{"compound": "Pd12ZnAl3", "space_group": "P4/mmm, No. 123", "method": "DFT-r2SCAN", "Im ε_inter at ħω = 3 eV": 12, "Im ε_inter at ħω = 5 eV": 5.8}
{"compound": "V12P7", "space_group": "P-6, No. 174", "method": "DFT-r2SCAN", "Im ε_inter at ħω = 0.5 eV": 85, "Im ε_inter at ħω = 0.75 eV": 76, "Im ε_inter at ħω = 1 eV": 54, "Im ε_inter at ħω = 1.25 eV": 44, "Im ε_inter at ħω = 1.5 eV": 37, "Im ε_inter at ħω = 2 eV": 28}
{"compound": "Ti3NiIr2InAl2", "space_group": "Amm2, No. 38", "method": "DFT-r2SCAN", "Im ε_inter at ħω = 0.5 eV": 7.3, "Im ε_inter at ħω = 0.75 eV": 17, "Im ε_inter at ħω = 1 eV": 45, "Im ε_inter at ħω = 1.25 eV": 44, "Im ε_inter at ħω = 1.5 eV": 39, "Im ε_inter at ħω = 2 eV": 26}
{"compound": "Cu5AgZn6", "space_group": "Cmmm, No. 65", "method": "DFT-r2SCAN", "Im ε_inter at ħω = 3 eV": 10, "Im ε_inter at ħω = 5 eV": 5.3}
{"compound": "Nb4SiB", "space_group": "P4/mcc, No. 124", "method": "DFT-r2SCAN", "Im ε_inter at ħω = 0.5 eV": 46, "Im ε_inter at ħω = 0.75 eV": 43, "Im ε_inter at ħω = 1 eV": 39, "Im ε_inter at ħω = 1.25 eV": 35, "Im ε_inter at ħω = 1.5 eV": 36, "Im ε_inter at ħω = 2 eV": 28}
{"compound": "Nb3V8W", "space_group": "P3m1, No. 156", "method": "DFT-r2SCAN", "Im ε_inter at ħω = 3 eV": 20, "Im ε_inter at ħω = 5 eV": 14}
{"compound": "CoRuGaSi", "space_group": "F-43m", "method": "DFT-r2SCAN", "Im ε_inter at ħω = 0.5 eV": 25, "Im ε_inter at ħω = 0.75 eV": 25, "Im ε_inter at ħω = 1 eV": 28, "Im ε_inter at ħω = 1.25 eV": 26, "Im ε_inter at ħω = 1.5 eV": 21, "Im ε_inter at ħω = 2 eV": 17}
{"compound": "SrLaCu2Si2", "space_group": "P-3m1, No. 164", "method": "DFT-r2SCAN", "Im ε_inter at ħω = 0.5 eV": 35, "Im ε_inter at ħω = 0.75 eV": 39, "Im ε_inter at ħω = 1 eV": 23, "Im ε_inter at ħω = 1.25 eV": 22, "Im ε_inter at ħω = 1.5 eV": 16, "Im ε_inter at ħω = 2 eV": 13}
{"compound": "Zr2BS", "space_group": "R-3m, No. 166", "method": "DFT-r2SCAN", "Im ε_inter at ħω = 3 eV": 13, "Im ε_inter at ħω = 5 eV": 8.8}
{"compound": "BaRhAl11", "space_group": "C2/m, No. 12", "method": "DFT-r2SCAN", "Im ε_inter at ħω = 3 eV": 16, "Im ε_inter at ħω = 5 eV": 5.1}
{"compound": "La2Pt4BiSb3", "space_group": "P-4m2", "method": "DFT-r2SCAN", "Im ε_inter at ħω = 3 eV": 10, "Im ε_inter at ħω = 5 eV": 8.9}
{"compound": "Y2Ir2Al3", "space_group": "C2/m", "method": "DFT-r2SCAN", "Im ε_inter at ħω = 3 eV": 12, "Im ε_inter at ħω = 5 eV": 7.5}
{"compound": "ErZn3", "space_group": "Pnma", "method": "DFT-r2SCAN", "Im ε_inter at ħω = 0.5 eV": 65, "Im ε_inter at ħω = 0.75 eV": 40, "Im ε_inter at ħω = 1 eV": 40, "Im ε_inter at ħω = 1.25 eV": 31, "Im ε_inter at ħω = 1.5 eV": 31, "Im ε_inter at ħω = 2 eV": 20}
{"compound": "Sc2MgPt4In", "space_group": "P4/mmm, No. 123", "method": "DFT-r2SCAN", "Im ε_inter at ħω = 3 eV": 6.8, "Im ε_inter at ħω = 5 eV": 10}
{"compound": "BaIn2Sn4", "space_group": "Cmmm, No. 65", "method": "DFT-r2SCAN", "Im ε_inter at ħω = 3 eV": 13, "Im ε_inter at ħω = 5 eV": 3.8}
{"compound": "NbTe2", "space_group": "P6_3/mmc, No. 194", "method": "r2SCAN+rVV10", "Im ε_inter at ħω = 0.5 eV": 4.1, "Im ε_inter at ħω = 0.75 eV": 11, "Im ε_inter at ħω = 1 eV": 7.2, "Im ε_inter at ħω = 1.25 eV": 7.6, "Im ε_inter at ħω = 1.5 eV": 7.2, "Im ε_inter at ħω = 2 eV": 7.8}
{"compound": "Mg5Ag4In", "space_group": "P4/mmm", "method": "DFT-r2SCAN", "Im ε_inter at ħω = 0.5 eV": 61, "Im ε_inter at ħω = 0.75 eV": 29, "Im ε_inter at ħω = 1 eV": 58, "Im ε_inter at ħω = 1.25 eV": 32, "Im ε_inter at ħω = 1.5 eV": 19, "Im ε_inter at ħω = 2 eV": 15}
{"compound": "Nb9Pt4Ge", "space_group": "I4/mcm, No. 140", "method": "DFT-r2SCAN", "Im ε_inter at ħω = 0.5 eV": 107, "Im ε_inter at ħω = 0.75 eV": 88, "Im ε_inter at ħω = 1 eV": 61, "Im ε_inter at ħω = 1.25 eV": 45, "Im ε_inter at ħω = 1.5 eV": 36, "Im ε_inter at ħω = 2 eV": 32}
{"compound": "NiPdIn2", "space_group": "Fm-3m, No. 225", "method": "DFT-r2SCAN", "Im ε_inter at ħω = 0.5 eV": 1.7, "Im ε_inter at ħω = 0.75 eV": 1.2, "Im ε_inter at ħω = 1 eV": 0.88, "Im ε_inter at ħω = 1.25 eV": 2.5, "Im ε_inter at ħω = 1.5 eV": 5.2, "Im ε_inter at ħω = 2 eV": 13}
{"compound": "Ca3Ag2Zn4", "space_group": "C2/m, No. 12", "method": "DFT-r2SCAN", "Im ε_inter at ħω = 3 eV": 4.1, "Im ε_inter at ħω = 5 eV": 3.9}
{"compound": "CoCu3Be4", "space_group": "P4/mmm, No. 123", "method": "DFT-r2SCAN", "Im ε_inter at ħω = 3 eV": 6.2, "Im ε_inter at ħω = 5 eV": 7.9}
{"compound": "Ir3AuBi8", "space_group": "R-3, No. 148", "method": "r2SCAN+rVV10", "Im ε_inter at ħω = 0.5 eV": 48, "Im ε_inter at ħω = 0.75 eV": 27, "Im ε_inter at ħω = 1 eV": 33, "Im ε_inter at ħω = 1.25 eV": 40, "Im ε_inter at ħω = 1.5 eV": 33, "Im ε_inter at ħω = 2 eV": 32}
{"compound": "ScIrSn", "space_group": "P63/mmc", "method": "DFT-r2SCAN", "Im ε_inter at ħω = 0.5 eV": 17, "Im ε_inter at ħω = 0.75 eV": 26, "Im ε_inter at ħω = 1 eV": 21, "Im ε_inter at ħω = 1.25 eV": 10, "Im ε_inter at ħω = 1.5 eV": 12, "Im ε_inter at ħω = 2 eV": 17}
{"compound": "Sc4Ru7Ge6", "space_group": "Im-3m", "method": "DFT-r2SCAN", "Im ε_inter at ħω = 3 eV": 19, "Im ε_inter at ħω = 5 eV": 8.4}